Calculations on intermetallic TaRuCoGa [#216] with SevenNet-0 (machine-learned potential) yield a ΔH_f of -0.44 eV per atom.
With rSCAN, we obtain for Pd2B [Pnnm] an electronic density of states near the Fermi level (within about 0.4 eV) of 0.260 states/eV per atom.
With r2SCAN, we obtain for the (10-10) surface plane of intermetallic Cu2SnBi [#164] (11.0-Å-thick slab) a mean nearest-neighbour (NN) spacing of 2.592 Å, a film thickness t from the outermost nuclear positions of 9.827 Å and a minimum interatomic distance of 2.443 Å.
With PBEsol, we obtain for a ruthenium substitutional on copper (RuCu) in delafossite CuInO2 [#166] (site fraction 1/7) an energy of substitution of 2.87 eV.
Calculations on a neutral gallium vacancy defect (VGa) (site 2 of 4) in intermetallic La2Au3Ga5 [#115] (simulation box of 30 atoms) with WC yield an electronic density of states near the Fermi level (within about 0.4 eV) of 0.486 states/eV per atom.
With r2SCAN, we obtain for Ni4In6BiSb [Amm2] a mass per unit volume of 9.184 g/cm^3, a mean nearest-neighbour (NN) spacing of 2.718 Å, a unit cell dimension a of 5.489 Å, a cell parameter along the b axis of 8.987 Å, a cell length c of 9.195 Å and an avg. distance from Bi to its 15 NNs of 3.214 Å.
Calculations on an indium substitutional on tin (InSn) in Cd2Sn2PSb3 [#5] (site fraction 1/8) with r2SCAN+rVV10 yield an energy of substitution of -0.01 eV.
Calculations on the (110) surface plane of intermetallic WCr5 [#12] (11.0-Å-thick slab) with vdW-DF-cx yield an electronic density of states near the Fermi level (within about 0.2 eV) of 1.020 states/eV per atom.
Calculations on SrRh2As2 [P21/c] with PBEsol yield an electronic density of states near the Fermi level (within about 0.4 eV) of 0.433 states/eV per atom.
Calculations on palladium platinum cobalt germanide (PdPtCo2Ge2) [#99] with HSE06 yield an electronic density of states near the Fermi level (within about 0.4 eV) of 0.223 states/eV per atom, an electron spin polarization in an energy window around E_F of -19.22 % and a highest spin magnetic moment among all atomic sites of 1.495 μ_B.
With MS-B86bl, we obtain for intermetallic Nb2PtRh5 [#123] (pair in the far arrangement) (remark: doubtful: the average over energy may be far from the value at the Fermi level itself, and can even change the other way) an electronic density of states near the Fermi level (within about 0.4 eV) of 0.549 states/eV per atom.
With HSE06+D3(BJ), we obtain for HfZrVTe4Se2 [#1] a computed electronic band gap of 0.00 eV.
Calculations on a zinc substitutional on gallium (ZnGa) (site 1 of 3) in intermetallic Y2Cu3InGa4 [#21] (site fraction 1/12) with HSE06 yield an energy of substitution of 0.54 eV.
With r2SCAN+SOC, we obtain for zirconium vanadium carbide (Zr3V2C5) [#166] (remark: doubtful: the cell's symmetry or starting geometry may have kept it from a lower structure) an electronic density of states near the Fermi level (within about 0.4 eV) of 0.350 states/eV per atom.
Calculations on neutral phosphorus on the indium site (PIn) (site 1 of 5) in In5AlP5Sb [#156] (simulation box of 48 atoms) with r2SCAN yield an average outward displacement of the defect's nearest neighbors of -0.122 Å and a maximum displacement of a host atom from its unrelaxed position of 0.154 Å.
With LDA, we obtain for neutral arsenic on the antimony site (AsSb) (site 3 of 4) in Ga5Al3As4Sb4 [#8] (simulation box of 32 atoms) a computed highest occupied to lowest unoccupied eigenvalue gap of 0.017 eV.
With r2SCAN, we obtain for the (010) surface plane of intermetallic FeCo6Ga5 [#65] (12.1-Å-thick slab) a magnetization M of 0.61 μB per atom.
With PET-OMat-S (machine-learned potential), we obtain for Sn2SiGeN4 [#8] a ΔH_f of -0.22 eV per atom.
With HSE06, we obtain for the (100) surface of BaGa4 [I4/mmm] (13.6 Å film) (remark: doubtful) an electronic density of states near the Fermi level (within about 0.2 eV) of 0.368 states/eV per atom.
With HSE06, we obtain for intermetallic Ti2NiAl [#139] (remark: doubtful: it includes the strain energy of another functional's geometry) a ΔH_f of -0.43 eV per atom.
Calculations on MnSnSb2O8 [Cmmm] with PBEsol+DMFT (remark: not the ground state) yield a computed electronic band gap of 0.92 eV.
Calculations on a vanadium substitutional on chromium in scandium chromium iridium boride (Sc2CrIr5B2) [#127] (site fraction 1/4) with r2SCAN yield a unit cell dimension a of 9.353 Å, a cell length c of 3.066 Å, a mean dopant-site bond length (CN = 8) of 2.605 Å and a lattice volume change on a per-atom basis of 0.073 %.
With PBEsol, we obtain for the (10-10) surface of Pb2CdSTe2 [P-3m1] (11.3 Å film) an E_surf of 0.42 J/m^2.
Calculations on the (001) surface plane of NaCl-type ErS (10.9-Å-thick slab) with PBEsol (remark: not the ground state) yield an electron work function of 2.47 eV.
Calculations on a neutral arsenic vacancy defect (VAs) (site 2 of 3) in Ga6As5Sb [#25] (simulation box of 24 atoms) with rMS-RPBEl (remark: doubtful: the moment doesn't fit the electron count, so bands are partly filled on this k-mesh) yield a net spin magnetization integrated over the cell of 0.669 μ_B and a highest spin magnetic moment among all atomic sites of 0.082 μ_B.
Calculations on Cl substituting for O in Cs3TeO4F [P-43m] (1 in 16) with GW (G₀W₀@r2SCAN) (remark: doubtful) yield a computed largest eigenvalue gap in the neighborhood of the Fermi level of 3.241 eV.
Calculations on Ta substituting for V (site 1 of 3) in TiV3O8 [P1] (1 in 9) with HSE06 (remark: doubtful: the cell isn't fully relaxed) yield an electronic density of states near the Fermi level (within about 0.4 eV) of 0.000 states/eV per atom, a net spin magnetization integrated over the cell of 9 μ_B and a highest spin magnetic moment among all atomic sites of 1.505 μ_B.
Calculations on manganese tin sulfide (Mn3Sn2S2) [#166] with LDA yield a highest spin magnetic moment among all atomic sites of 1.881 μ_B.
Calculations on an aluminum substitutional on nickel (AlNi) (site 3 of 3) in barium nickel oxide (Ba6Ni5O15) [#155] (site fraction 1/5) with PBEsol yield a net spin magnetization integrated over the cell of 2.997 μ_B and a highest spin magnetic moment among all atomic sites of 1.696 μ_B.
With PBEsol, we obtain for the (11-20) surface plane of SrFeO6I [#149] (5.2-Å-thick slab) (remark: not the ground state; doubtful) an E_surf of 0.27 J/m^2.
Calculations on neutral magnesium on the zinc site (MgZn) (site 3 of 4) in magnesium cadmium zinc sulfide (MgCdZn4S6) [#156] (vs. pure elements, 36 atoms/cell) with r2SCAN+D3(BJ) (remark: doubtful: it includes the strain energy of another functional's geometry) yield an E_form of -1.40 eV.
Calculations on a (0001) film of EuHg3 (about 8 Å thick) with PBEsol+SOC (remark: not the ground state) yield a magnetization M of 1.82 μB per atom.